| compound | symmetry | case | functional | remark | result |
|---|---|---|---|---|---|
| GaAl3BP5 | R3m, rhombohedral | under biaxial strain of +1% in the (0001) plane | r2SCAN | doubtful | average high-frequency dielectric constant 8.469; isotropically averaged refractive index n(λ → ∞) 2.910 |
| Cd5MgS4TeSe | Pm | - | r2SCAN | doubtful | average high-frequency dielectric constant 5.648; isotropically averaged refractive index n(λ → ∞) 2.377 |
| FrLiHgTeSe | C2221, orthorhombic | - | PBEsol | doubtful | average high-frequency dielectric constant 7.464; isotropically averaged refractive index n(λ → ∞) 2.732 |
| Mg3AsClI2 | Pm, monoclinic | - | LDA | - | average high-frequency dielectric constant 4.385; isotropically averaged refractive index n(λ → ∞) 2.094 |
| TaBiO5 | P4/n | - | r²SCAN+D3(BJ) | doubtful | average high-frequency dielectric constant 6.226; isotropically averaged refractive index n(λ → ∞) 2.495 |
| CsNbTeO6 | P312, trigonal | - | AK13 | - | average high-frequency dielectric constant 3.152; isotropically averaged refractive index n(λ → ∞) 1.775; optical anisotropy Δn (ne − no) -0.354 |
| Mg3HgZn2Te6 | P3m1, trigonal | - | PBEsol | doubtful | average high-frequency dielectric constant 7.857; mean phonon thermal conductivity κph at a temperature of 300 K 2.521 W/mK; in-plane (⊥ c) lattice thermal conductivity at room temperature 3.099 W/mK; κL,c(300 K) 1.366 W/mK; direction-averaged lattice contribution to the thermal conductivity at room temperature with every element isotopically pure 2.569 W/mK; isotropically averaged refractive index n(λ → ∞) 2.803 |
| BaScGeF | P4/nmm, tetragonal | under biaxial strain of +2% in the (110) plane | PBEsol | doubtful | average high-frequency dielectric constant 9.269; isotropically averaged refractive index n(λ → ∞) 3.045 |
| ordered Ga0.2Al0.8Sb | I-4m2, tetragonal | - | r2SCAN | doubtful | average high-frequency dielectric constant 11.04; isotropically averaged refractive index n(λ → ∞) 3.322 |
| Pb2AlNbO6 | Fm-3m, cubic | - | GAM | - | average high-frequency dielectric constant 6.451; isotropically averaged refractive index n(λ → ∞) 2.540; optical anisotropy Δn (ne − no) 0.000 |
| K2PtCl6-type rubidium hexachlorotitanate(IV) | - | - | PBEsol | - | average high-frequency dielectric constant 3.413; isotropically averaged refractive index n(λ → ∞) 1.848; optical anisotropy Δn (ne − no) 0.000 |
| BaPb3S4 | Cmmm | - | PBEsol | doubtful | average high-frequency dielectric constant 12.05; isotropically averaged refractive index n(λ → ∞) 3.471 |